Calculated properties

| Compound | System | Theory | Remark | Desorption energy E_des of the volatile product [eV] |
|---|---|---|---|---|
| α-cristobalite SiO2(101) with 4.9 single silanols per nm² | etch step (*O)3SiF + HF(g) + MeOH(g) → (*O)2SiF2 + *OH + CH3OH(g) (HF breaking the Si-O back bond, with MeOH as the proton's relay), 1.63 nm² cell | HSE06-D3(BJ)//r2SCAN+rVV10 with a ωB97M-V cluster correction | not checked against measurements; a better way to the gas may need less | 0.61 |